Calculated properties

formula & space group & functional & heat of formation [eV/atom] \\
\hline
RbAuZrTe3 & P21/m & r2SCAN+rVV10 & -0.92 \\
LaY2Si6 & P6/mmm & r²SCAN & -0.58 \\